Computed values

compound & symmetry & case & method & remark & result \\
\hline
ferroelectric orthorhombic hafnium(IV) oxide & - & defect pair of Al incorporated on the Hf sublattice and Ta incorporated on the Hf sublattice, charge -1, spin 1/2, about C1 symmetry, nucleus: O with 1 Ta at 2.11 Å and 3 Hf at 2.12 to 2.26 Å, 2.11 Å from the atom with the most spin & DD-PBE0 on HSE06 geometries & the electron may be partly the host's own; the sign means little, as η is near 1 & quadrupolar coupling constant χ of oxygen-17 -0.96 MHz \\
the reaction Al(CH3)2Cl2* + NiCl* → Al(CH3)Cl2* + Ni(CH3)Cl* on Al-terminated Ni2Al3(10-11) & - & - & rev-vdW-DF2 & this method missed its lab check; the saddle is only one stage's, and another may be higher; DFT didn't follow the whole path & energy barrier measured from the isolated adsorbed reactants 0.34 eV \\
the reaction SiH3N(CH3)2* → SiH2N(CH3)2* + H* on Ni/Si-terminated NiSi(111) precovered with 7.8 Ni per nm² & - & 1.16 nm² cell & RPBE//rev-vdW-DF2 & - & energy of the activated complex relative to the reactant in the gas phase -1.14 eV \\
RuCl(CO) on Al/Ru-terminated RuAl(110) & - & - & rev-vdW-DF2 & this method missed its lab check & formation energy (reference states: Ru(s), CH4(g), H2O(g), HCl(g), H2(g)) 0.63 eV \\
amorphous In-Ga-O with In:Ga = 1:1 & - & Ga atom (bonded to 4 O at 1.82 to 1.89 Å), melt-quench model no. 7, without defects & r2SCAN with semicore states & such values missed their lab check; a learned potential made the glass & C_Q(⁷¹Ga) 13.6 MHz \\
aqueous conversion of [Zr(C6H5O7)(OH)2(H2O)2]⁻ (capped octahedral, singlet, ligand bound by 1 alcohol O and 2 carboxyl O, protonated at carboxyl O) to [Zr(C6H5O7)(OH)2(H2O)]⁻ (octahedral, singlet, ligand bound by 1 alcohol OH and 2 carboxyl O, protonated at coordinated alcohol O) & - & balanced by liquid water; ligand, in any protonation state: citrate & PBE0-D3(BJ)/SMD//B3LYP-D4 with no outer waters & not checked against measurements & standard ΔG at 25 °C -10.2 kJ/mol \\
zincblende gallium monoarsenide & F-43m & Sn incorporated on the As sublattice, defect conc. 1E20/cm3, q = +1, 2 unpaired e⁻, excl. free-carrier scattering & PBEsol (partly with r2SCAN force constants) + T-matrix and Boltzmann transport & the same calculation in r2SCAN missed its lab check on dopants that give free carriers; the defect's scattering is probably a little low; leaves out scattering by the defect's spin or reorientation; rough, as its electronic state depends on the k-points & κ_lat at 300 K with boundary scattering (L = 20 nm) 4.69 W m⁻¹ K⁻¹; κ_lat at 300 K with boundary scattering (L = 100 nm) 8.72 W m⁻¹ K⁻¹; κ_lat at 300 K with boundary scattering (L = 1000 nm) 14.8 W m⁻¹ K⁻¹ \\
4H-carborundum & P63mc & Os incorporated on the Si sublattice, 4H polytype, charge +2, spin 1, on the quasi-cubic site of Si, about C3v symmetry, nucleus: Si with 4 C at 1.87 to 1.94 Å, 3.16 Å from the atom with the most spin, mean of 9 alike & DD-PBE0 on HSE06 geometries & - & site spin magnetisation (Voronoi-cell integration) 0.026 electrons \\